At the LDA level, CuAlTe2 in I-42d shows a calculated largest spacing between adjacent energy levels near the Fermi level of 1.052 eV and a calculated E_LUMO − E_HOMO of 1.052 eV. As measured, it has a band gap of 2.06 eV.

According to GGA-PBEsol, a (10-10) film of Zr2CoGa3 (about 9 Å thick (on the ordered crystal's own axes), with Sn for the outermost Ga) has an E_vac − EF of 3.8 eV.

According to r²SCAN, a neutral O vacancy (site 3 of 6) in Mg3Ga2O6 in R3m (33-atom cell, from the pure elements) has a defect formation enthalpy ΔHf of 4.3 eV.

At the HSE06 level, Au substituting for In in PtIn2 in Fm-3m (1 in 16) shows a near-Fermi-level density of states (DOS, window half-width ≈ 0.4 eV) of 0.338 states/eV per atom.

At the HSE06 level, a neutral Al-on-Ga antisite (AlGa) in cubic intermetallic Fe2GaAl in Fm-3m (32-atom simulation cell) (remark: doubtful: the cells may be in different spin or electronic states, so their differences needn't come from the stated change) shows a near-Fermi-level density of states (DOS, window half-width ≈ 0.4 eV) of 0.274 states/eV per atom, a spin polarisation of the electronic states near the Fermi level of -28.54 %, a total spin moment per cell of 36.44 Bohr magnetons and a maximum spin magnetic moment on a single atom of 2.483 Bohr magnetons.

According to PET-OMat-S (machine-learned potential), the (10-10) trigonal intermetallic Mg6PtAg2 surface in P-3m1 (12.2-Å-thick slab) has a surface energy γ of 0.8 J/m².

According to r²SCAN+D3(BJ)-ATM, a neutral Ca vacancy in a sheet of CaPS3 (40-atom cell, from the pure elements) has a defect formation enthalpy ΔHf of 7.5 eV.

According to LDA, a (010) slab of monoclinic magnesium mercury selenide (MgHgSe2) in Cm (6.4-Å-thick slab) (remark: doubtful: it includes the strain energy of another functional's geometry) has a surface energy γ of 0.5 J/m².

According to r²SCAN, the (0001) surface of Ni2Sn3 in P63/mmc (12.4 Å film) has an average nearest-neighbor distance of 2.566 Å, a distance between the top and bottom atomic planes of the slab of 10.45 Å and a minimum interatomic distance of 2.490 Å.

According to r²SCAN, a neutral Zr-on-Ti antisite (ZrTi) in tetragonal intermetallic Zr2TiAu in P4/mmm (32-atom simulation cell) has a near-Fermi-level density of states (DOS, window half-width ≈ 0.4 eV) of 0.832 states/eV per atom.

According to MACE-MPA-0 (machine-learned potential), the (100) surface of MgLaGa2Al in I-4m2 (4.3 Å film) has a surface energy γ of 0.9 J/m².

At the AM05 level, a neutral Sb-on-As antisite in Ga2Al2AsSb3 in Pmm2 (32-atom cell, from the pure elements) (remark: doubtful: it includes the strain energy of another functional's geometry) shows a defect formation enthalpy ΔHf of 0.4 eV.

At the r²SCAN+rVV10 level, Cr3MnO8 in Cm shows a net magnetic moment μ of 0.8 μB/atom.

At the GGA-PBEsol level, CaLa2CBi in P4/mmm shows a near-Fermi-level density of states (DOS, window half-width ≈ 0.4 eV) of 0.557 states/eV per atom.

At the r²SCAN level, the (100) orthorhombic Si3C2Ge surface in Pmn2_1 (6.2-Å-thick slab) shows a conduction band minimum below the vacuum level of 4.6 eV.

At the r²SCAN level, Sn at the As position (SnAs) in orthorhombic Co4AsSb3 in Pmm2 (1-in-4 replacement) shows a near-Fermi-level density of states (DOS, window half-width ≈ 0.4 eV) of 0.664 states/eV per atom.

At the Stillinger-Weber (force field) level, CdZn4Se4Te in Imm2 shows a mean atomic volume of 25 Å³ per atom.

At the vdW-DF3-opt1 level, the (001) tetragonal intermetallic WIr8 surface in I4/mmm (7.7-Å-thick slab) shows a near-Fermi-level density of states (DOS, window half-width ≈ 0.2 eV) of 1.275 states/eV per atom.

According to r²SCAN+D3(BJ), the (100) surface of BeZnS2 in Pna21 (9.3 Å film) has a surface energy γ of 0.7 J/m².

At the EAM (force field) level, MgZr3Ti2 in P4/mmm shows a bulk modulus B0 of 103 GPa.

According to GGA-PBEsol, N at the C position (NC) in tetragonal Ge2C in I-4m2 (x_N = 25%) has a near-Fermi-level density of states (DOS, window half-width ≈ 0.4 eV) of 0.195 states/eV per atom.

At the vdW-DF-cx level, a (11-20) slab of trigonal rubidium potassium phosphide (RbK5P2) in P3m1 (8.5-Å-thick slab) shows a calculated electronic band gap of 0.0 eV.

According to AM05, the (101) surface of MoPt5Cu4 in P4/mmm (10.9 Å film) has a near-Fermi-level density of states (DOS, window half-width ≈ 0.2 eV) of 0.755 states/eV per atom.

At the MACE-MPA-0 (machine-learned potential) level, Co at the Rh position (CoRh) in tetragonal intermetallic RhIn2 in P4/mmm (1-in-8 replacement) shows a substitution energy of 1.1 eV.

According to HSE12s, a neutral In vacancy defect (VIn) in hexagonal intermetallic Hf6PdIn2 in P-62m (27-atom simulation cell) has a near-Fermi-level density of states (DOS, window half-width ≈ 0.4 eV) of 0.697 states/eV per atom.

According to WC, orthorhombic intermetallic La4Au3Cu in Pmm2 has a near-Fermi-level density of states (DOS, window half-width ≈ 0.4 eV) of 0.891 states/eV per atom.

At the PET-OMat-S (machine-learned potential) level, rhombohedral vanadium tungsten oxide (V6WO12) in R-3 shows a stiffness matrix element C44 of 83.09 GPa, a Voigt-Reuss-Hill Poisson ratio ν_VRH of 0.317, a longitudinal wave velocity of the polycrystalline aggregate of 7.129 km/s, a vt (polycrystal) of 3.689 km/s and a Debye temperature (elastic) of 556.7 K.

At the r²SCAN+SOC level, Zr at the Y position (ZrY) in monoclinic intermetallic YAu8Al2 in C2/m (1-in-4 replacement) (remark: doubtful: it includes the strain energy of another functional's geometry) shows a substitution energy of 1.4 eV.

According to r²SCAN, a neutral Au self-interstitial (Au_{i}) in trigonal intermetallic AuCu2Sn3 in P-3m1 (supercell size: 36 atoms, reference: pure elements) has a defect formation enthalpy ΔHf of 0.5 eV.

According to GGA-PBEsol, a (311) slab of cubic nickel disilicide (NiSi2) in Fm-3m (9.8-Å-thick slab) has a near-Fermi-level density of states (DOS, window half-width ≈ 0.2 eV) of 0.289 states/eV per atom.

According to HSE12s, a (11-20) slab of rhombohedral scandium hafnium nitride (ScHfN2) in R-3m (7.9-Å-thick slab) has an E_vac − EF of 2.6 eV.

According to r²SCAN+D3(BJ)-ATM+SOC, the (001) surface of CsBF4 in Pnma (11.5 Å film) has a calculated electronic band gap of 8.3 eV.